Calculated properties

1. O-atom transfer Ir(CH2CHCH2)(CO)2(g) + N2O(g) → IrO(CH2CHCH2)(CO)2(g) + N2(g): ωB97X-D3(BJ) Ir-O distance (new bond in the first product) 1.74 Å, Ir-O Mayer bond order (new bond in the first product) 1.71, Hirshfeld charge on the Ir in the first product 0.30 e
2. monoclinic ZrO2 (P21/c), Si on Zr's site next to Sr on Zr's site, charge -1, spin 1/2, about C1 symmetry, nucleus: Si with 4 O at 1.62 to 1.69 Å, part of the defect, 3.07 Å from the atom with the most spin: PBEsol on HSE06 geometries (remark: this charge is never the stable one) net spin on the atom (in its Voronoi cell) 0.001 electrons
3. interstitial H near the interfaces of the ZrO2/SiO2/Si(001) structure, 1.3 Å into the amorphous SiO2 from interface 1, the upper (001) face of Si against SiO2, bonded to 1 O at charge +1, bonded to 1 Si at charge -1: DFT-HSE06 (remark: one site in one model; its rebonding leaves an atom further out short of a bond; not converged with the cell's size; its depth differs with its charge; this method missed its lab check) transition level above valence band of Si (0/-1) 0.63 eV, transition level below conduction band of Si (0/-1) 0.50 eV, transition level above valence band of amorphous SiO2 (0/-1) 4.49 eV, transition level below conduction band of amorphous SiO2 (0/-1) 2.98 eV, transition level above valence band of amorphous ZrO2 (0/-1) 3.72 eV, transition level below conduction band of amorphous ZrO2 (0/-1) 1.35 eV
4. SiO2(101) (α-cristobalite, 4.9 single silanols/nm²), band of the Hf-N stretch of N bonded to two C and Hf (mixed with the rock of CH3 bonded to N; symmetric N-C stretch of CH3 bonded to N; the higher in wavenumber of 2 such; one mode per cell) at the reacting site before the step O-Hf(C5H5)(NMe2)2* → O-HfH(C5H5)(NMe2)* + MeN=CH2 (earlier: HfCp(NMe2)3 binds at O-H and loses NMe2 as HNMe2), 1.6 nm² cell: rev-vdW-DF2 (remark: not checked against measurements) infrared intensity (per cell, field normal to the surface) 0.2 km/mol
5. luzonite AlGa3As4 (#215), bismuth dopant on an aluminum site, an ordered alloy: DFT-HSE06 (remark: spin-orbit coupling matters here, and is left out) transition level above valence band (+2/+1) 0.47 eV, transition level below conduction band (+2/+1) 1.21 eV, transition level above valence band (+1/0) 0.95 eV, transition level below conduction band (+1/0) 0.72 eV
6. YF3(010) surface, reaction Y(Me2amd)2* + F* + H(Me2amd)(g) → Y(Me2amd)3* + HF(g) (Me2amd = N,N'-dimethylacetamidinate) at a top Y atom (originally bonded to 8 F), 1.66 nm² cell: ωB97M-V//r²SCAN+rVV10 (remark: not checked against measurements; a state may be metastable) reaction energy of the ligand's uptake 2.55 eV
7. C-type Y2O3, calcium dopant on an yttrium site next to an oxygen monovacancy, in its lowest form at each charge: DFT-HSE06 (remark: the supercell may bias an open shell's anisotropy; not checked against measurements) change in formation energy at a hydrostatic volume change of -1.5% (charge 0) 32 meV, change in formation energy at a hydrostatic volume change of +1.5% (charge 0) -41 meV, change in formation energy at -2% biaxial strain in the (001) plane in the most favourable orientation (charge 0) 15 meV, change in formation energy at +2% biaxial strain in the (001) plane in the most favourable orientation (charge 0) -88 meV, change in formation energy at -1% strain under uniaxial stress along [110] in the most favourable orientation (charge 0) 2 meV, change in formation energy at +1% strain under uniaxial stress along [110] in the most favourable orientation (charge 0) -17 meV
8. wurtzite ZnO (P63mc), N on O's site next to Si on Zn's site, charge +1, Cs symmetry, local vibrational mode: the 6th highest of 10: DFT-r2SCAN (remark: may lie within the host's longitudinal optical band) share of the mode's kinetic energy (on the defect's N) 0.61, share of the mode's kinetic energy (on an O 1.69 Å from the defect's Si, the highest in share of 3 such) 0.07, share of the mode's kinetic energy (on an O 1.69 Å from the defect's Si, the 2nd highest in share of 3 such) 0.05, share of the mode's kinetic energy (on the defect's Si) 0.03, share of the mode's kinetic energy (on an O 1.69 Å from the defect's Si, the 3rd highest in share of 3 such) 0.03, angle of the motion from the c axis (for the defect's N) 44 degrees
9. the reaction NiCp(NO)* → Ni(NO)* + (Cp)* on Al-terminated Ni2Al3(10-11): optB88-vdW//rev-vdW-DF2 (remark: the same calculation in rev-vdW-DF2 missed its lab check; it probably has a faster way to split; no saddle, and the path may rise further) energy of the proposed path's top above the adsorbed reactant 0.33 eV, energy of the proposed path's top relative to the gas-phase reactant -3.14 eV
10. first intermediate in the aqueous cleavage of the Si-B bond of SiF3-BH3⁻ (a cluster model of boron-doped silicon) by water, 3 further explicit waters, in pure water, associative path; at this point: adduct: ωB97M-V/SMD//B3LYP-D4 Si-B Wiberg bond order (bond to the leaving group) 0.95, intrinsic atomic orbital charge on the central Si 1.69 e, intrinsic atomic orbital charge on the leaving B -0.85 e, Si-O Wiberg bond order (new bond) 0.61
11. pristine α-Al2O3(1-102), ordered monolayer of the carboxylic acid C5H10O2 (R-COOH → RCOO* + H*, R = butyl, H* on a surface anion), 2.74 molecules per nm², 2 per cell: BEEF-vdW on rev-vdW-DF2 geometries (remark: this kind of calculation missed its lab check; such changes were mostly too negative) change in work function on coating (the step in the vacuum level, with no band bending) -0.98 eV
12. single layer of SnS-type SnSiSSe with Si and Se in the upper sublayer and Sn and S in the lower sublayer, in a form with no polar shift, on the polar form's lattice: DFT (LDA) (remark: not checked against measurements) energy relative to the polar form 61.40 meV per 4-atom cell
13. bixbyite In2O3, hafnium dopant on an indium site next to a zinc dopant on an indium site, charge +1, spin 1/2, on the In site with 6 O at a mean 2.19 Å and the In site with 6 O at a mean 2.19 Å, about C1 symmetry, nucleus: In with 6 O at 2.16 to 2.24 Å, 2.24 Å from the atom with the most spin: r²SCAN on HSE06 geometries (remark: a lower, rearranged state exists) quadrupole coupling eQVzz/h of ¹¹⁵In 144 MHz, net spin on the atom (in its Voronoi cell) -0.003 electrons
14. reaction TiBr4* + SiCl3* → TiBr3* + SiBrCl3* on TiSi(210) with Si termination (axis convention b < c < a): r²SCAN+rVV10//rev-vdW-DF2 (remark: the same calculation in rev-vdW-DF2 missed its lab check; only an estimate, as no saddle converged; the top lies below the separated reactants or products) activation barrier from the separately adsorbed reactants 1.26 eV
15. bare tetragonal SrTiO3(001), SrO-ended, ordered monolayer of the amine C10H6F17N (R-NH2 → RNH2*, R = 1H,1H,2H,2H-perfluorodecyl), 2.2 molecules per nm², 2 per cell: rev-vdW-DF2 (remark: this kind of calculation missed its lab check; such changes were mostly too negative) change in work function on coating (the step in the vacuum level, with no band bending) -0.25 eV
16. the reactant complex of the gas-phase ligand exchange SiH2F2 + BH3 → SiH3F + BH2F, singlet: PBE0-D3(BJ)//ωB97X-D3(BJ) (remark: not checked against measurements) enthalpy at 298 K relative to the separated reactants -83.7 kJ/mol
17. In-Zn-O in the amorphous phase (In:Zn at. ratio 2:1), O atom (bonded to 4 In; 3.41 Å from the defect) at interstitial H (charge +1; as a hydroxyl; nearest metals Zn at 2.4 Å, In at 2.8 Å, In at 2.8 Å, In at 2.9 Å and In at 3.2 Å): HSE06 on r²SCAN geometries (remark: such values missed their lab check; a learned potential made the glass) quadrupole coupling C_Q of ¹⁷O 1.73 MHz
18. HfZrO4 (hafnium zirconium oxide) (#7), aluminum dopant on a zirconium site next to an yttrium dopant on a hafnium site, polar orthorhombic phase, Hf and Zr in alternate (001) planes, charge 0, atom: O with 1 O at 1.51 Å, 1 Al at 2.08 Å, 1 Zr at 2.18 Å and 1 Y at 2.39 Å, 2.1 Å from the defect: r²SCAN ΔSCF (remark: such values missed their lab check) initial-state part of the O 1s shift (relative to the same site in the perfect crystal) 2.48 eV
19. a-InGaZnO (In:Ga:Zn = 3:1:2), O atom (bonded to 2 In and 2 Ga; 3.34 Å from the defect) at an O vacancy with one H 3.6 Å away (charge -1; as H on metal; the missing O was bonded to 3 In and 1 Ga; the metals nearest to the vacant site are Zn at 1.5 Å, Ga at 1.6 Å, In at 2.5 Å, Zn at 2.8 Å and Zn at 3.5 Å): LAK on r²SCAN geometries (remark: such values missed their lab check; a learned potential made the glass; it may ionize in a larger cell; metals trap two of the electrons, and in HSE06 such forms are almost never as stable as charge +1; the sign means little, as η is near 1) quadrupole coupling C_Q of ¹⁷O 1.13 MHz
20. a shorted capacitor of wurtzite Al0.67Sc0.33N (0001) between Mo(110) electrodes, 8 cation planes thick, ordered alloy with zigzag chains of the rarer cation, bcc Mo strained to fit the film, abrupt single-domain model, with Sc in place of all the outermost cations at its top interface, at the top electrode: RPBE on r²SCAN+rVV10 geometries (remark: the same calculation in r2SCAN+rVV10 missed its lab check; carriers spilled into the film in r2SCAN+rVV10, so barriers and fields reflect a pinned band edge, not the interface; includes any change in the interface's bonding) change in the electron barrier on polarization switching (pointing away from the electrode minus toward it) -2.46 eV
21. beta-Si3N4, carbon dopant on a silicon site next to a germanium dopant on a silicon site, net spin 0 μB at charge 0 and 1 μB at charge -1, in a metastable form at charge 0: HISS mass-weighted displacement ΔQ between the charge states (0/-1) 3.50 amu^½ Å, largest displacement of an atom between the charge states (0/-1) 0.51 Å
22. a-InGaZnO (In:Ga:Zn = 1:4:1), O atom (bonded to 1 In, 2 Ga and 1 Zn; 3.12 Å from the defect) at interstitial H (charge -1; as H on metal; nearest metals In at 1.8 Å, Ga at 2.2 Å, Ga at 2.5 Å, Ga at 2.7 Å and In at 2.8 Å): DFT-r2SCAN (remark: not checked against measurements; a learned potential made the glass; usually not the lowest form at this charge; includes a lasting rearrangement of the glass; without the cell's charged background, about 0.2 eV higher per unit of positive charge; with the core hole its sign may differ) initial-state O 1s binding-energy shift (relative to its element's mean in the defect-free film) 0.49 eV, initial-state O 1s binding-energy shift (relative to the same atom without the defect) 0.15 eV
23. diffusion of the Ti vacancy along the coincidence interface of C54 TiSi2(001) with N-terminated wurtzite AlN(000-1), matched at 4:9 surface cells, rotated by 0.1°, AlN strained by 2.5% and 1.9%, with a the shortest axis and c the longest: RPBE (remark: the same calculation in r2SCAN missed its lab check; an idealized interface) migration barrier (along [110]) 1.51 eV, migration barrier (in the plane, perpendicular to [110]) 1.51 eV, migration barrier in the easiest direction minus the bulk's -2.06 eV, migration barrier in the easiest direction minus the bulk's, plus the segregation energy -3.92 eV
24. MgO (Fm-3m), B on O's site, neutral, 3 unpaired electrons, 1e20 defects/cm³: PBEsol (partly with r²SCAN force constants) + T-matrix and Boltzmann transport (remark: the same calculation in r2SCAN missed its lab check; leaves out scattering by the defect's spin or reorientation) mean phonon-defect scattering rate from the force-constant change alone (2 THz) 0.085 ns⁻¹, mean phonon-defect scattering rate from the force-constant change alone (3 THz) 0.52 ns⁻¹, mean phonon-defect scattering rate from the force-constant change alone (4 THz) 2.1 ns⁻¹, mean phonon-defect scattering rate from the force-constant change alone (6 THz) 21 ns⁻¹, mean phonon-defect scattering rate from the force-constant change alone (8 THz) 130 ns⁻¹, mean phonon-defect scattering rate from the force-constant change alone (12 THz) 140 ns⁻¹